The reaction Ge-Se + H2O → Ge-OH + H-Se of one molecule with one Ge-Se bond in GeSe in non-crystalline form (at one 2.37 Å bond picked as typical, with the attacked Ge bonded to 2 Se and 2 Ge, and the leaving Se to 2 Ge at an angle of 107° to the bond) was studied in PBE0-D3(BJ) on r2SCAN+rVV10 geometries (remark: barely checked against measurements; a learned potential made the glass; probably about 0.2 eV too low, to judge by coupled cluster on molecules; the highest of 2 saddles), where its TS energy (relative to the isolated molecule and bare glass) equals 1.55 eV.

Within HSE06-D3(BJ)//r2SCAN+rVV10, the etch step Cl(g) → Cl (on its neighbour Si), with none of the surface's bonds parted (the first reaction of Cl• near the Si-Si back bond of (*Si)2SiF2; once the site has reacted with 1 F2) on Si(100)-(2×1) slab fully F-capped at the dimers, one F per dimer atom (1.18 nm² cell) (remark: this method missed its lab check on barriers; a barrierless path may exist; a lower path may exist; another bond may react more easily; its electronic state is in doubt; semilocal DFT tends to lower or remove radicals' barriers; the etchant has already bound at the start; the path was followed in a higher electronic state; the saddle may be that of another motion; without the halogen atom's spin-orbit coupling) is found to have an apparent activation barrier relative to the separated reactants of -1.03 eV.

Within r2SCAN+rVV10, the reaction Si-O + NH3 → Si-NH2 + H-O of one molecule with one Si-O bond in densified amorphous SiO2 (at one 1.62 Å bond picked as typical, with the attacked Si bonded to 4 O, and the leaving O to 2 Si at an angle of 125° to the bond) (remark: barely checked against measurements; the glass is a bond-switching model; probably about 0.2 eV too low, to judge by coupled cluster on molecules; a higher saddle may lie on the way) is found to have a TS energy (relative to the isolated molecule and bare glass) of 2.41 eV.